{"formula": "Sb4Se3Te3", "sg": "P-1", "case": "neutral Sb vacancy (next to 2 Se and 4 Te), 30-atom cell, from the pure elements", "xc": "r2SCAN+D3(BJ)", "remark": "doubtful: it includes the strain energy of another functional's geometry", "formation energy [eV]": 1.2}
{"formula": "SnPt2Se6", "sg": "P-3m1", "case": "neutral O interstitial, 36-atom cell, from the pure elements", "xc": "r2SCAN+D3(BJ)", "formation energy [eV]": -0.4}